Computed values

Task: estimate the r2SCAN+rVV10 with the gap of HSE06, with independent particles result for beta-TaON (P21/c) (gap: HSE06, wavelength: 633, pitch: 285, height: 948).
Answer: real part of the film's complex refractive index at 633 nm 2.79 and imaginary part of the film's refractive index at 633 nm 0.00

Task: estimate the r2SCAN with the gap of G0W0 from r2SCAN, with independent particles result for trigonal Mg2ZnP2 (P3m1, #156) (gap: G0W0, wavelength: 633, pitch: 285, height: 316).
Answer: real part of the film's complex refractive index at 633 nm 3.24 and imaginary part of the film's refractive index at 633 nm 0.00